When the FeRu3Sc4(100) surface (space group I4/mmm, no. 139) (8.9 Å slab) is calculated with r2SCAN meta-GGA (remark: doubtful), the spin polarisation near the Fermi level is -22.54 %.
When Co4Ir2AlTi (space group Pmm2, no. 25) is calculated with GAM, the net magnetic moment is 0.74 μB/atom.
We ran DFT (PBEsol) on neutral hydrogen in an interstitial position in PdScLa2O6 (space group C2/m, no. 12) (30-atom simulation cell, with respect to the elemental phases) and found that its formation energy is -0.44 eV.
When Cu2Mg (space group P6_3/mmc, no. 194) is calculated with AM05, the density of states within about 0.4 eV of the Fermi level is 0.368 states/eV per atom.
We ran HISS on boron at the carbon position (next to 3 Ta and 3 Ti) in Ti2TaC3 (space group P-3m1, no. 164) (site fraction 1/12) and found that its density of states within about 0.4 eV of the Fermi level is 0.164 states/eV per atom.
When the cubic potassium hexabromoiridate(111) surface (17.6 Å slab) is calculated with HISS+SOC, the work function is 6.42 eV.
We ran HSE06 hybrid DFT on the Sn2Pd4La(101) surface (space group I4/mcm, no. 140) (11.7 Å slab) and found that its work function is 4.03 eV.
We ran PBEsol+D3(BJ) on AlGa5As6 (space group P31m, no. 157) and found that its calculated widest gap near the Fermi level is 0.621 eV and its calculated gap between filled and empty levels is 0.621 eV.